Simulation summary

formula  space group  case  method  remark  result
pristine (100) surface of TiN  -  reaction Mo(NtBu)2(NMe2)2 → Mo(NtBu)2(NMe2)* + NMe2* (Mo(NtBu)2(NMe2)2 = bis(tert-butylimido)bis(dimethylamido)molybdenum) at a full inhibitor layer of ethanol (bound by EtOH → C2H5O* + ½ H2; 6.7 per nm²), less one molecule per cell,, at a gas pressure of 10 Pa, in a 1.78 nm² simulation cell  transition-state theory on r2SCAN+rVV10  not checked against measurements; a product has no bond to the surface, and might desorb; with estimated vibrations  log10(k_rev/s⁻¹) at 250 °C 4.5
aqueous cleavage of the Si-P bond of SiH2(OH)-PH2 (a cluster model of phosphorus-doped silicon) by HF  -  explicit solvation by 3 further H2O, 1 mol dm⁻³ etchant, by an associative mechanism  DLPNO-CCSD(T)/CBS//B3LYP-D4 plus ωB97M-V/SMD solvation  this method missed its lab check; the change with temperature is unreliable  decadic logarithm of the Eyring–Polanyi rate per bond in s⁻¹ at 80 °C with etchant at 1 mol dm⁻³ 1.4
amorphous Si3N4 with 4.3×10¹⁴ cm⁻² NH2 and 4.3×10¹⁴ cm⁻² NH  -  reaction N-H* + HfCp(NMe2)3 → N-Hf(C5H5)(NMe2)2* + HNMe2 (HfCp(NMe2)3 = (cyclopentadienyl)tris(dimethylamido)hafnium) at a full inhibitor layer of benzenethiol (bound by PhSH + NH2* → C6H5S* + NH3; 3.4 per nm²), less one molecule per cell,, at a gas pressure of 10 Pa, in a 1.16 nm² simulation cell  transition-state theory on optB88-vdW//r2SCAN+rVV10  not checked against measurements; its edge-sharing tetrahedra may be unusually reactive; one patch of a glass that a learned potential made; the slab has a lower form; with estimated vibrations  Arrhenius E_a of the reaction from the adsorbed state at 250 °C 1.79 eV; log10 of the rate constant from the adsorbed state in s⁻¹ at 250 °C -7.4; log10(k_rev/s⁻¹) at 250 °C 12.3; log10 of the reaction probability per impingement at T = 250 °C -16.6
bare Ru(0001)  -  reaction CF3COOH → O2CCF3* + H*, 1.01 nm² cell, gas at 10 Pa  transition-state theory on optB88-vdW//r2SCAN+rVV10  r2SCAN+rVV10 missed its lab check on sticking probabilities  Arrhenius E_a of the reaction from the adsorbed state at 250 °C 0.39 eV; log10 of the rate constant from the adsorbed state in s⁻¹ at 250 °C 10.5; log10(k_rev/s⁻¹) at 250 °C 1.1; log10 of the reaction probability per impingement at T = 250 °C 0.0
an adlayer of Cp on Si-terminated NiSi2(111)  -  1.54 nm² cell  rev-vdW-DF2  a forced packing, past saturation  WF at 5.9 per nm² 3.83 eV; Δq_Bader per adsorbate (mean, negative for electron gain) at 5.9 nm⁻² -0.62 e
clean Si(100) (p(2×2), buckled dimers)  -  one impact of a neutral 25 eV Cl atom, launched straight down at a 0 K slab, toward a spot 0.1 Å from the highest Si atom, on a line 0.10 Å from a top Si and 1.82 Å from another Si 1.4 Å below the top, depths counted down from the highest host atom, negative values lying above it  r2SCAN molecular dynamics  one trajectory, not a mean  depth z of the projectile 64.4 fs into the simulation -0.67 angstrom; depth z of the projectile 93.5 fs into the simulation -0.10 angstrom; depth z of the projectile 169.3 fs into the simulation 0.65 angstrom; depth z of the projectile 253.2 fs into the simulation 0.42 angstrom; depth z of the projectile 295.9 fs into the simulation 0.00 angstrom; depth z of the projectile 379.3 fs into the simulation -0.33 angstrom
ZrO2:La (Pca2₁, 6.25% cation-site substitution, 1.56% of O sites vacant for charge balance)  -  mechanically free, single Zr30La2O63 SQS, monodomain, long axis as 1, polarization as 3, sign of P taken from the fluorite reference  r2SCAN meta-GGA  not checked against measurements  elastic stiffness constant C11 318 GPa; elastic stiffness constant C22 351 GPa; elastic stiffness constant C33 355 GPa; elastic stiffness constant C23 120 GPa; elastic stiffness constant C13 98 GPa; elastic stiffness constant C12 123 GPa
freestanding (001)-oriented ZrO2 thin film 6 cation layers thick, cut from the ferroelectric orthorhombic Pca2_1 phase  -  polar c axis, 3 H2O adsorbed on each surface per 27 Å² cell, surfaces labeled by the as-cut polarization  HSE06 on r2SCAN+rVV10 geometries  not checked against measurements  bulk energy difference ΔE, parent phase minus monoclinic (P21/c) phase 62.7 meV per cation
HfZrO4  P21  Cr on Hf's site, an ordered alloy  HSE06 hybrid DFT  a further charge may be stable; this method missed its lab check  most positive stable charge 2 e
single N-for-O substitution in a low-density model of amorphous InGaZnO4 at 5.53 g/cm³  -  O site with Ga–O = 1.88 Å and Zn–O = 1.96, 2.03, 2.12 Å before defect formation  HSE06 (relaxed in HSE06)  a learned potential made the glass; not checked against measurements, and a related check on crystals missed; one site in one model; includes a lasting rearrangement of the glass  effective U of the defect -0.83 eV
gaseous NHF⁺  -  singlet, cation of: fluorohydridonitrogen  PBE0-D3(BJ)//ωB97X-D3(BJ)  a ground state's spin is unsure  electronic energy of the triplet state with respect to the singlet state 0.06 eV
amorphous In2O3  -  O atom (bonded to 3 In at 2.09 to 2.25 Å), defect-free, quenched sample 1  LAK on r2SCAN geometries  such values missed their lab check; a learned potential made the glass  ¹⁷O C_Q 4.64 MHz
amorphous SiO_x (x = 1.5) in a supercell of composition Si44O66  -  reaction Si-O + H2O → Si-OH + H-O of one molecule with one Si-O bond, at a typical Si–O–Si linkage of 156°, breaking bond 1.63 Å, target Si bonded to 4 O, leaving O to 2 Si  r2SCAN+rVV10  not checked against measurements; the glass is a bond-switching model  E(pre-reaction complex) − E(empty glass) − E(free molecule) -0.47 eV
Si adatom on Mo/Si-terminated A15 Mo3Si(100)  -  unreconstructed, termination with the lowest surface energy  r2SCAN meta-GGA  not checked against measurements  Vineyard attempt frequency (along the faster of two perpendicular surface axes) 1.9 THz; magnitude of the saddle's imaginary frequency (along the faster of two perpendicular surface axes) 2.2 THz
wz-GaN:Zn,Sn with 16.7% Zn and 16.7% Sn as percentages of all cation sites  -  fully relaxed, single Ga32Zn8Sn8N48 SQS  r2SCAN meta-GGA  not checked against measurements  kt² 2.0 %
beta-Ga2O3  C2/m  N on O's site, charge +2, at a 3-fold site of O, C1 symmetry, local vibrational mode: the only one, mainly a stretch of O-N  HSE06 at r2SCAN's lattice  its lab check passed, but had no case like this  harmonic frequency ω 1175 cm⁻¹
gaseous W(CF3)F5  -  name: pentafluoro(trifluoromethyl)tungsten  ωB97X-D3(BJ)  -  zero-point energy correction 0.731 eV
SiO2 (amorphous)  -  one NO molecule, in the ring of 7 Si and 7 O forming one cell's limiting constriction, whose centre lies 2.07 Å from the nearest atom of the undistorted network, shortest contact 2.58 Å for N···O  transition-state theory on r2SCAN+rVV10  not checked against measurements; a learned potential made the glass; the search can miss sites where the gas takes an electron or reacts; uncertain by an order of magnitude or more; a real film may be far more permeable  common logarithm of that cell's permeation coefficient in mol/(m s Pa) for a dilute gas at 25 °C -24.8; common logarithm of that cell's permeation coefficient in mol/(m s Pa) for a dilute gas at 200 °C -21.3; common logarithm of that cell's permeation coefficient in mol/(m s Pa) for a dilute gas at 400 °C -19.5; common logarithm of that cell's permeation coefficient in mol/(m s Pa) for a dilute gas at 900 °C -17.5
F-covered amorphous HfO2 (6.7 F atoms/nm²)  -  reaction Hf(CH3)4* → Hf vacancy + Hf(CH3)4(g) at a top Hf atom (originally bonded to 5 F and 1 O), in-plane supercell area: 1.19 nm2  ωB97M-V//r2SCAN+rVV10  not checked against measurements; a state may be metastable; one patch of a glass that a learned potential made; the surface is metastable, as it has a lower form  etch product desorption energy 3.15 eV
the gas-phase reaction HfCpCl3 + Si(OH)(CH3)(OSiH3)2 → Hf(OSi(CH3)(OSiH3)2)Cl3 + CpH  -  second reactant: a molecular model of a silanol beside a methyl; surface modeled: a low-k organosilicate  ωB97M-V//ωB97X-D3(BJ)  another of the model's groups binds in the highest saddle, which may lie too low  Eckart tunneling coefficient of the highest-lying transition state at 100 °C 3.2; Eckart tunneling coefficient of the highest-lying transition state at 200 °C 2; Eckart tunneling coefficient of the highest-lying transition state at 300 °C 1.6; Eckart tunneling coefficient of the highest-lying transition state at 400 °C 1.4
Ge  Fd-3m  primary Ge recoil, PKA coordinated by 4 Ge, 144-atom supercell, 0 K, recoil direction [-1 -0.52 -0.09], 43° from the direction to a bonded neighbor, impact parameter 1.2 Å with the Ge atom 3.8 Å ahead, single trajectory, PKA energy 17.2 eV  HSE06 on r2SCAN geometries  not checked against measurements  maximum potential energy along the trajectory relative to the perfect crystal 15.32 eV
cubic Y2O3  Ia-3  vacancy of O, net spin 0 μB at charge 0 and 1 μB at charge -1  HISS  such barriers missed their lab check, and real ones can be far lower  classical electron capture barrier at charge 0 from the configuration coordinate diagram 0.07 eV; Marcus activation energy for electron capture by the defect in charge state 0 0.07 eV
amorphous AlF3  -  reaction Al(C2H5)2* + F* + C2H6(g) → Al(C2H5)3* + HF(g) at a top Al atom (originally bonded to 5 F), 1.39 nm² cell  HSE06-D3(BJ)//r2SCAN+rVV10  not checked against measurements; a state may be metastable; one site of one small amorphous model  ΔE_rxn for the ligand-uptake step 3.00 eV
Sc3PbC  Pm-3m  cell and coordinates from the r²SCAN meta-GGA  GGA-PBEsol  -  ⟨v_F⟩ 3.40 ×10⁵ m/s